Computed values

[MACE-MPA-0 (machine-learned potential)] InGa3Al2Sb6 (Cm): E_f = -0.15 eV per atom
[PET-OMAD-S (machine-learned potential)] Cu₂InAlTe₄ (I4̄, No. 82), under uniaxial strain of -1.2% in the [110] direction: ΔE vs. the undeformed cell = 0.742 meV per atom, applied uniaxial stress (σ > 0 for tension) = -0.695 GPa
[PBE+D4] InTe (P6̄m2, No. 187), under biaxial strain of +0.75% in the (0001) plane: lowest q = 0 optical phonon frequency ν_opt (minus sign if imaginary) = 10.49 cm-1
[WC] La₃FeAl₂O₉ (P4/mmm, No. 123), under biaxial strain of +2.4% in the (001) plane (remark: doubtful): highest spin moment of any atom = 2.754 μ_B